Calculated properties

r2SCAN+rVV10 run on CdHg2STe2 [Cmc21] finished: flatness of the equilibrium shape = 1.18, share of the equilibrium shape on its main form of face = 40 %, mean surface energy of the equilibrium shape = 0.308 J/m², formation energy of a 5 nm particle = -0.232 eV per atom
r2SCAN, against HSE06's band edges run on moissanite-6H (silicon carbide), Cr-on-Si substitution finished: defect's donor level, below the conduction-band bottom = 2.39 eV, defect's acceptor level, above the valence-band top = 2.64 eV, defect's deepest level, from the nearer band edge = 0.52 eV
r2SCAN+U+rVV10 run on Ca2NiO3Cl [P4/nmm] finished: Young's modulus = 117 GPa
DFT-r2SCAN run on FeGa3 [P42/mnm], interstitial Be (remark: may include the filling of a band) finished: binding energy of one added Be atom = -1.41 eV
DFT-r2SCAN run on Ba3IrMn2O9 [R-3m], (10-11) surface plane finished: work function = 3.08 eV
the study of adsorption in HSE06 (starting from r2SCAN's structures) run on lithium pyrophosphate [P-1], (010) surface plane finished: adsorption energy of H2O by HSE06 = -0.59 eV, adsorption energy of NH3 by HSE06 = -0.58 eV, adsorption energy of H2O less that of NH3 by HSE06 = -0.01 eV
DFT-r2SCAN run on C1b MnNiSb finished: mean energy of a set of vacancies = 1.68 eV
the study of doping limits (r2SCAN, against HSE06's band edges) run on As4BeCdGe2 [I-4] finished: n-type doping limit below the conduction-band bottom = 0.049 eV, p-type doping limit above the valence-band top = -0.03 eV
DD-r2SCANH with spin-orbit coupling run on defect chalcopyrite Al2CdTe4 finished: excess of the least direct gap over the band gap by DD-r2SCANH = 0.00 eV
r2SCAN+rVV10 run on AgAsCu2Se4 [I-42m] finished: volume = 22.4 Å³/atom
the study of a defect (r2SCAN, against HSE06's band edges) run on Ag3PSe4 [Pmn21], interstitial H atom finished: defect's formation energy in mid-gap, under the growth that favours it = 1.53 eV
DFT-r2SCAN run on C3Co2Tb4 [P2/m], (10-2) surface plane finished: surface energy = 1.46 J/m2
DFT-r2SCAN run on Al2GeTe [P-4m2] finished: volume = 26.7 Å³/atom
the study of adsorption in BEEF-vdW (on RPBE's structures) run on Li3Pd5 [Cmmm], (221) surface, slab: large finished: spread of the adsorption energy of OH over BEEF-vdW's ensemble = 0.28 eV
DD-r2SCANH with spin-orbit coupling run on HfSSe2 [P21/m] finished: calculated band gap = 1.09 eV
r2SCAN+rVV10 run on BaF10Te2 [C2/c] finished: depth of the self-trapped hole's level = 3.60 eV, hole self-trapping energy = 1.231 eV
r2SCANh run on Al2BiSe4 [P4/nnc] finished: calculated band gap = 3.11 eV
learned potential, on a structure that it relaxed and DFT didn't run on AlHfNTi2 [Cmcm], (010) surface plane finished: adsorption energy of CO by a learned potential, on a structure that it relaxed and DFT didn't = -2.86 eV
r2SCAN+rVV10 run on In4SnSe8 [P-4] finished: net magnetic moment = 0.00 μB/atom
r2SCAN+rVV10 run on AsScTe [Pnma], (101) surface plane finished: semilocal electron affinity = 3.99 eV, semilocal ionisation energy = 4.32 eV
RPA, on RPBE's structures run on Ge2Ru2Tb [I4/mmm], (001) surface plane finished: adsorption energy of H in the RPA = 0.17 eV
a hydrogen-like model (on r2SCAN+rVV10's band mass) run on Zn4Te3Se [P-43m], interstitial Li (remark: a hydrogen-like estimate) finished: defect's donor level, below the conduction-band bottom = 0.02 eV, defect's deepest level, from the nearer band edge = 0.02 eV
HSE06, as a correction to r2SCAN+rVV10 run on ZnAlON [Pmc21], (010) surface finished: ionisation energy by HSE06 = 6.69 eV, electron affinity by HSE06 at the most stable face = 3.14 eV
DFT-r2SCAN run on InS3Y [Pnma] finished: volume = 21.0 Å³/atom
DFT-r2SCAN run on ilmenite (iron(II) titanate), (10-17) surface plane finished: surface energy = 0.88 J/m2
DFT-HSE06 run on CSc2Se [R-3m] finished: calculated band gap = 0.00 eV
HSEsol run on Cl6KRb2Rh [P-3m1] finished: calculated band gap = 3.62 eV
DFT-r2SCAN run on AgBi8Pd7Y8 [F-43m] finished: formation energy = -0.97 eV/atom
r2SCAN+rVV10 run on MgSb4Se7 [P-3m1] finished: shear modulus = 22 GPa, Young's modulus = 56 GPa
an optimally tuned hybrid (PBE-based, with a spin-orbit correction) run on Li3PaSe4 [P2/c] finished: calculated excess of the least direct gap over the band gap, by the optimally tuned hybrid = 0.04 eV
DFT-HSE06 run on CuGa3As2Se2 [P-4m2] finished: complexity factor of the holes in HSE06 = 0.8, hole mass in HSE06, in the lightest direction = 0.51 mₑ, hole mass in HSE06, in the heaviest direction = 0.70 mₑ, least vertical distance from the holes' band to the next, near its edge, in HSE06 = 0.06 eV, assured complexity factor of the holes in HSE06 = 0.8, assured density-of-states mass of the holes in HSE06 = 0.50 mₑ
DFT-r2SCAN run on AsN24Nb32 [P4/mmm], spin polarisation off finished: formation energy = -1.08 eV/atom